Calculated properties

r²SCAN run on Y2Ir4GaSn3 [P-4m2, No. 115] finished: shear modulus = 13.9 GPa, Young's modulus = 40.5 GPa, universal anisotropy factor AU = 4.3
r²SCAN run on La2MnGe4 [Amm2, No. 38] finished: shear modulus = 42.3 GPa, Young's modulus = 106 GPa, ν = 0.25, universal anisotropy factor AU = 0.34, ratio of bulk modulus to shear modulus = 1.66